First-principles data

isolated Au adatom at the B-type step (triangular microfacet) on Zn(0001) by transition-state theory on RPBE with r²SCAN+rVV10's prefactor (remark: the same calculation in r2SCAN+rVV10 missed its lab check on barriers; the adatom is metastable, as it's lower once it enters or rearranges the surface; only a scale, as the barrier is under 3 kT) => terrace site-to-site jump frequency per path at 25 °C 7.5e+10 s⁻¹, terrace site-to-site jump frequency per path at 100 °C 1.3e+11 s⁻¹, terrace site-to-site jump frequency per path at 250 °C 2.5e+11 s⁻¹, terrace site-to-site jump frequency per path at 400 °C 3.7e+11 s⁻¹